Compound & Space group & Method & Wavelength (dip in reflectance) [nm] & Reflectance (dip in reflectance) [%] \\
\hline
cubic ordered Ba$_{0.5}$Sr$_{0.5}$In & Fm$\bar{3}$m, no. 225 & r2SCAN & 690 & 57 \\
rhombohedral LaFeNi$_2$ & R$\bar{3}$m, no. 166 & r2SCAN & 620 & 54 \\